Q: What does the Boltzmann equation for a metal (r2SCAN, scaled by Ziman's formula, with PBEsol's spin-orbit correction) give for HfTa4Re5 (No. 123)?
A: The phonon-limited resistivity at 77 K from the Ziman formula (r2SCAN, including any spin-orbit correction) is 2.15 uOhm cm.

Q: What does the Boltzmann equation for a metal (r2SCAN, scaled by Ziman's formula, with PBEsol's spin-orbit correction) give for Ta3NbC (No. 12)?
A: The phonon-limited resistivity at 77 K from the Ziman formula (r2SCAN, including any spin-orbit correction) is 3.57 uOhm cm.

Task: estimate the the Boltzmann equation for a metal (r2SCAN, scaled by Ziman's formula, with PBEsol's spin-orbit correction) result for ZrCuSn (No. 62).
Answer: phonon-limited resistivity at 77 K from the Ziman formula (r2SCAN, including any spin-orbit correction) 5.61 uOhm cm

Task: estimate the the Boltzmann equation for a metal (r2SCAN, scaled by Ziman's formula, with PBEsol's spin-orbit correction) result for Rh3Sn4 (C2/m).
Answer: phonon-limited resistivity at 77 K from the Ziman formula (r2SCAN, including any spin-orbit correction) 5.36 uOhm cm

Task: estimate the the Boltzmann equation for a metal (r2SCAN, scaled by Ziman's formula, with PBEsol's spin-orbit correction) result for Na5Sn2 (R-3m).
Answer: phonon-limited resistivity at 77 K from the Ziman formula (r2SCAN, including any spin-orbit correction) 7.45 uOhm cm

Task: estimate the the Boltzmann equation for a metal (r2SCAN, scaled by Ziman's formula, with PBEsol's spin-orbit correction) result for Th2Cu5Al5 (No. 47).
Answer: phonon-limited resistivity at 77 K from the Ziman formula (r2SCAN, including any spin-orbit correction) 3.86 uOhm cm

Task: estimate the the Boltzmann equation for a metal (r2SCAN, scaled by Ziman's formula, with PBEsol's spin-orbit correction) result for Li2Pd3Pt (C2/m).
Answer: phonon-limited resistivity at 77 K from the Ziman formula (r2SCAN, including any spin-orbit correction) 2.72 uOhm cm

Q: What does the Boltzmann equation for a metal (r2SCAN, scaled by Ziman's formula, with PBEsol's spin-orbit correction) give for HfZr2C3 (No. 164)?
A: The phonon-limited resistivity at 77 K from the Ziman formula (r2SCAN, including any spin-orbit correction) is 0.93 uOhm cm.

Task: estimate the the Boltzmann equation for a metal (r2SCAN, scaled by Ziman's formula, with PBEsol's spin-orbit correction) result for rock-salt lanthanum monotelluride.
Answer: phonon-limited resistivity at 77 K from the Ziman formula (r2SCAN, including any spin-orbit correction) 6.55 uOhm cm

Q: What does the Boltzmann equation for a metal (r2SCAN, scaled by Ziman's formula, with PBEsol's spin-orbit correction) give for ScHf2N3 (No. 71) (spin-orbit: if heavy)?
A: The phonon-limited resistivity at 77 K from the Ziman formula (r2SCAN, including any spin-orbit correction) is 1.11 uOhm cm.

Task: estimate the the Boltzmann equation for a metal (r2SCAN, scaled by Ziman's formula, with PBEsol's spin-orbit correction) result for Lu2ZnN (No. 63).
Answer: phonon-limited resistivity at 77 K from the Ziman formula (r2SCAN, including any spin-orbit correction) 7.49 uOhm cm

Task: estimate the the Boltzmann equation for a metal (r2SCAN, scaled by Ziman's formula, with PBEsol's spin-orbit correction) result for Hf2Mo2C3 (No. 166) (spin-orbit: if heavy).
Answer: phonon-limited resistivity at 77 K from the Ziman formula (r2SCAN, including any spin-orbit correction) 3.64 uOhm cm

Q: What does the Boltzmann equation for a metal (r2SCAN, scaled by Ziman's formula, with PBEsol's spin-orbit correction) give for marcasite-type nickel diantimonide?
A: The phonon-limited resistivity at 77 K from the Ziman formula (r2SCAN, including any spin-orbit correction) is 2.63 uOhm cm.

Task: estimate the the Boltzmann equation for a metal (r2SCAN, scaled by Ziman's formula, with PBEsol's spin-orbit correction) result for B2 CaHg.
Answer: phonon-limited resistivity at 77 K from the Ziman formula (r2SCAN, including any spin-orbit correction) 3.96 uOhm cm

Q: What does the Boltzmann equation for a metal (r2SCAN, scaled by Ziman's formula, with PBEsol's spin-orbit correction) give for Hf3Pd4Si4 (No. 71)?
A: The phonon-limited resistivity at 77 K from the Ziman formula (r2SCAN, including any spin-orbit correction) is 8.27 uOhm cm.

Task: estimate the the Boltzmann equation for a metal (r2SCAN, scaled by Ziman's formula, with PBEsol's spin-orbit correction) result for Pd3Te4 (No. 166).
Answer: phonon-limited resistivity at 77 K from the Ziman formula (r2SCAN, including any spin-orbit correction) 5.10 uOhm cm